DFT results

## Ca2 Cl1 N1 (R-3m), [0001] axis strained uniaxially by -1%
GGA-PBEsol results
elastic strain energy: 0.591 meV atom⁻¹
stress along the uniaxial loading direction (positive for tension): -1.022 GPa